Computed values

* rhombohedral SrNiZnGa [R3m]: MACE-MPA-0 (machine-learned potential) shear modulus (VRH average) 19.68 GPa, modulus of elasticity (Hill average) 51.72 GPa, elastic tensor component C11 111.0 GPa, elastic tensor component C12 53.19 GPa, elastic tensor component C13 15.28 GPa, elastic tensor component C33 61.71 GPa
* trigonal ZrAg₅O₃ [P31m]: DFT-PBEsol lowest ω_opt(Γ) (< 0 if imaginary) 54.20 1/cm
* triclinic RaSnCl₃F₃ [P1]: r2SCAN+SOC (remark: doubtful: the cell and its end members may not have kept one structure) mixing energy relative to RaSnF₆ and RaSnCl₆ in the R-3 structure 27.29 meV/atom
* rock-salt InN [Fm-3m]: DFT (LDA) theoretical direct gap Eg,dir 1.250 eV [experiment: InN (P63mc): band gap 0.7 eV (approximate)]
* orthorhombic Sr₂ZnO₃ [Immm], using the Ca₂ZnO₃ cell parameters: evGW0@r2SCAN theoretical direct gap Eg,dir 5.359 eV
* Sn2SeS [I41/amd]: PET-OMat-S (machine-learned potential) (remark: without LO-TO splitting) highest optical phonon frequency at Γ 163 1/cm
* monoclinic Cu₂SbAsS₈ [C2]: rVV10 lowest ω_opt(Γ) (< 0 if imaginary) 50.24 1/cm
* trigonal MgCd₃SeTe₃ [P3m1]: LAK hole effective mass (harmonic mean over directions) 0.333 m0
* rhombohedral LuScSe₂ [R-3m]: MS-B86bl formation energy from the elements -1.5 eV atom⁻¹
* orthorhombic RhPtZnSn [Pmmm]: BLYP mean atomic volume 17 Å^3/atom
* rhombohedral Hg₇Se₅Te₂ [R3m]: PBEsol+D3(BJ) (remark: doubtful: it includes the strain energy of another functional's geometry) formation energy from the elements -0.1 eV atom⁻¹
* orthorhombic Mg₂LaYSc₂Pt₄ [C222]: vdW-DF-C09 DOS within ~0.4 eV of EF 0.721 states/eV per atom
* tetragonal Ta₂AuMg [P4/mmm]: rVV10 mean atomic volume 19 Å^3/atom
* rhombohedral NiSnO₃ [R-3]: DFT-HSE06 formation energy from the elements -1.6 eV atom⁻¹
* cubic Cs₂OsZnC₆N₆ [Fm-3m]: DFT-HSE06 theoretical band gap 5.4 eV
* trigonal Ba₃HfTi₂O₉ [P-3m1]: LDA+U highest phonon frequency at q = 0 for the cell used in the calculation 800.9 1/cm
* cubic RbMgRhH₆ [F-43m]: mBEEF mean atomic volume 12 Å^3/atom
* MgAgCl3 [P-31m], +2.4% biaxial strain in the (11-20) plane, other dimensions held: TASK theoretical direct gap Eg,dir 4.832 eV
* tetragonal SnSi₃ [P-4m2], +1.5% uniaxial deformation along [100]: PET-MAD-S 1.6 (machine-learned potential) mean atomic volume 24 Å^3/atom
* rhombohedral La₂YAlO₆ [R-3]: PET-OMAD-S (machine-learned potential) mean atomic volume 13 Å^3/atom
* trigonal ZrHf₂SSe₅ [P3m1], using the ZrPt₂SSe₅ cell parameters: r2SCAN+D3(BJ) (remark: doubtful: the gap is so narrow that the bands may be crossed or inverted) theoretical direct gap Eg,dir 0.799 eV
* hexagonal NbW₄RuC₆ [P-6m2]: DFT-r2SCAN electrical resistivity at 300 K 45 uOhm cm
* cubic LiZrIrPb [F-43m]: DFT-HSE06 mean atomic volume 17 Å^3/atom
* trigonal CdHgZn₂Se₄ [P3m1], at 6 GPa: r2SCAN+D3(BJ) theoretical direct gap Eg,dir 0.810 eV